Calculated properties

Task: estimate the DFT-r2SCAN result for La9In3O2 (P-3m1, no. 164).
Answer: r²SCAN adhesion energy per unit area on magnesium (0001) 1.25 J/m^2

Task: estimate the DFT-r2SCAN result for Zr3IrN (Cmcm, no. 63).
Answer: r²SCAN adhesion energy per unit area on magnesium (0001) 2.14 J/m^2 and ratio of work of adhesion to work of cohesion for the interface with Mg(0001) (DFT-r2SCAN) 1.751

Task: estimate the DFT-r2SCAN result for YGa3 (Pm-3m) (partner: Mg(0001), face: (1 1 1)).
Answer: r²SCAN adhesion energy per unit area on magnesium (0001) 1.43 J/m^2

Q: What does DFT-r2SCAN give for Sc6SiSe5 (C2/m, no. 12)?
A: The r²SCAN adhesion energy per unit area on magnesium (0001) is 0.66 J/m^2, the interfacial energy with Mg(0001) (r2SCAN) is 0.58 J/m^2 and the ratio of work of adhesion to work of cohesion for the interface with Mg(0001) (DFT-r2SCAN) is 0.542.